First-principles data

CH<sub>3</sub>CH<sub>2</sub>CH<sub>2</sub> on Al-terminated γ-TiAl(110)
functional: rev-vdW-DF2
net Bader charge on the adsorbate: -0.72 e
work function change on adsorption (one adsorbate per 1.37 nm²): 0.09 eV
highest harmonic wavenumber of the adsorbate: 3000 cm-1

COS bound to hydroxylated α-Al<sub>2</sub>O<sub>3</sub>(0001), areal density of bridging OH 15.3/nm², coverage 0.73 per nm², intact
functional: r2SCAN+rVV10
net Bader charge on the adsorbate: 0.01 e
vacuum level shift on adsorption: -0.04 eV

cyclo[CCHCH2CH2CHCHCHCH] adsorbed on Si-terminated IrSi(011) (axes b < a < c)
functional: rev-vdW-DF2
net Bader charge on the adsorbate: -1.41 e
work function change on adsorption (one adsorbate per 1.57 nm²): -0.59 eV
highest harmonic wavenumber of the adsorbate: 3046 cm-1

Ta(NMe2)5 adsorbed on bare NiAl(110), coverage 1.08 per nm², intact
functional: r2SCAN+rVV10
net Bader charge on the adsorbate: -0.03 e
work function change on adsorption: -0.94 eV

adsorbed WCl<sub>4</sub> on tetragonal WSi<sub>2</sub>(112) (Si termination, Si precoverage 14.5 nm⁻²), 1.24 nm² cell
functional: rev-vdW-DF2
remark: the surface itself rearranges; an adsorbed state may be short-lived; the search may have missed a lower arrangement of the layer
net Bader charge on the adsorbate: -1.14 e
work function change on adsorption: 0.28 eV
highest harmonic wavenumber of the adsorbate: 337 cm-1

NH<sub>2</sub> on the (110) surface of molybdenum precovered with 2.7 CH<sub>2</sub>CHCH<sub>2</sub> species per nm², 1.12 nm² cell
functional: rev-vdW-DF2
net Bader charge on the adsorbate: -0.54 e
work function change on adsorption: -0.19 eV
highest harmonic wavenumber of the adsorbate: 3398 cm-1

HCl adsorbed on bare β-Mo2N(001), coverage 0.69 per nm², intact
functional: r2SCAN+rVV10
remark: the surface is metastable, as it has a lower form; at best metastable, as a reacted form is lower in r2SCAN+rVV10
net Bader charge on the adsorbate: 0.00 e
work function change on adsorption: -0.19 eV

H2O adsorbed on Ru(10-15) precovered with 13.3 O per nm², 1.35 nm² cell
functional: rev-vdW-DF2
remark: the layer rearranges into a higher form than its reference, and a lower one may exist; the search may have missed a lower arrangement of the layer
net Bader charge on the adsorbate: 0.14 e
work function change on adsorption: -0.44 eV
highest harmonic wavenumber of the adsorbate: 3624 cm-1

Ta((CH3)3CN)(N(CH3)2)3(NH) adsorbed on N-terminated ε-TaN(10-11)
functional: rev-vdW-DF2
net Bader charge on the adsorbate: -1.13 e
work function change on adsorption (one adsorbate per 1.96 nm²): -0.54 eV
highest harmonic wavenumber of the adsorbate: 3357 cm-1

Rh(EtCp)(chd) adsorbed on Rh(111) precovered with 10.2 H per nm², 1.57 nm² cell, chd: 1,3-cyclohexadiene
functional: rev-vdW-DF2
net Bader charge on the adsorbate: 0.22 e
work function change on adsorption: -1.39 eV
highest harmonic wavenumber of the adsorbate: 3134 cm-1

F<sub>2</sub> on trimethylsilylated α-cristobalite SiO<sub>2</sub>(101) (2.4 OSiMe3 and 2.4 OH per nm²), coverage 0.61 per nm², intact
functional: r2SCAN+rVV10
remark: one of several forms of this termination; at best metastable, as a reacted form is lower in r2SCAN+rVV10
net Bader charge on the adsorbate: -0.09 e
vacuum level shift on adsorption: -0.01 eV

HNEtMe adsorbed on bare CoSi2(111), ending in a Si-Co-Si trilayer, coverage 0.91 per nm², intact
functional: r2SCAN+rVV10
net Bader charge on the adsorbate: -0.02 e
work function change on adsorption: -1.37 eV

atomic O adsorbed on hydroxylated tetragonal SrTiO3(001), SrO-ended, with 3.3 OH that bridge two Sr and 3.3 lattice OH per nm², coverage 0.83 per nm²
functional: r2SCAN+rVV10
remark: the real surface's reconstruction is left out; the surface is metastable, as it has a lower form; a bond of the surface opens
net Bader charge on the adsorbate: -0.73 e
vacuum level shift on adsorption: 0.34 eV
magnitude of the adsorbate's Hirshfeld spin moment: 0.00 μB

CH<sub>3</sub>CH<sub>2</sub>CH_ads on iridium (111)
functional: rev-vdW-DF2
net Bader charge on the adsorbate: -0.12 e
work function change on adsorption (one adsorbate per 1.03 nm²): -0.66 eV
highest harmonic wavenumber of the adsorbate: 3019 cm-1

GaMe3 adsorbed on Si(111), with one H on each top Si atom, coverage 0.87 per nm², intact
functional: r2SCAN+rVV10
net Bader charge on the adsorbate: -0.03 e
vacuum level shift on adsorption: 0.15 eV

NH<sub>2</sub> bound to the Si-terminated (210) face of TiSi (unit cell with b < c < a)
functional: rev-vdW-DF2
net Bader charge on the adsorbate: -0.72 e
work function change on adsorption (one adsorbate per 0.97 nm²): -0.54 eV
highest harmonic wavenumber of the adsorbate: 3427 cm-1

RuCl(CO)3 adsorbed on Ru/Si-terminated CsCl-type RuSi(110)
functional: rev-vdW-DF2
remark: some starts fell apart, so it may be short-lived
net Bader charge on the adsorbate: -1.00 e
work function change on adsorption (one adsorbate per 0.97 nm²): 0.52 eV
highest harmonic wavenumber of the adsorbate: 1993 cm-1

O(ads) as an atomic adsorbate on Si-terminated Mo<sub>3</sub>Si(110)
functional: rev-vdW-DF2
net Bader charge on the adsorbate: -1.35 e
work function change on adsorption (one adsorbate per 1.35 nm²): 0.10 eV
highest harmonic wavenumber of the adsorbate: 597 cm-1

Ti(NH<sub>3</sub>)Br<sub>2</sub> on the N/Ti-terminated (100) surface of TiN
functional: rev-vdW-DF2
net Bader charge on the adsorbate: 0.04 e
work function change on adsorption (one adsorbate per 1.07 nm²): -0.05 eV
highest harmonic wavenumber of the adsorbate: 3454 cm-1

NH<sub>3</sub> adsorption on GaN(0001) with F coverage of three quarters relative to the top Ga atoms, coverage 0.95 per nm², intact
functional: r2SCAN+rVV10
remark: the slab has an unscreened polarization field; a bond of the surface opens
net Bader charge on the adsorbate: 0.22 e
vacuum level shift on adsorption: -0.14 eV

H<sub>2</sub>O<sub>2</sub> on suspended monolayer hexagonal BN, coverage 0.74 per nm², intact
functional: r2SCAN+rVV10
net Bader charge on the adsorbate: -0.02 e
vacuum level shift on adsorption: 0.28 eV

SiH<sub>2</sub>I on Ni/Si-terminated NiSi(111) with 2.6 preadsorbed Si atoms per nm², 1.16 nm² cell
functional: rev-vdW-DF2
net Bader charge on the adsorbate: 0.01 e
work function change on adsorption: -0.02 eV
highest harmonic wavenumber of the adsorbate: 2155 cm-1

SiHOCH(CH<sub>3</sub>)<sub>2</sub>(ads) on TiSi<sub>2</sub>(021) (C49 structure, Si termination, a < c < b)
functional: rev-vdW-DF2
remark: the surface itself rearranges
net Bader charge on the adsorbate: -0.22 e
work function change on adsorption (one adsorbate per 1.36 nm²): -0.57 eV
highest harmonic wavenumber of the adsorbate: 3019 cm-1

AsH<sub>3</sub> adsorbate on a hydroxylated monoclinic HfO<sub>2</sub>(-111) surface with terminal and bridging OH coverages of 2.3 and 2.3 per nm², respectively, coverage 0.76 per nm², intact
functional: r2SCAN+rVV10
net Bader charge on the adsorbate: 0.07 e
vacuum level shift on adsorption: -0.26 eV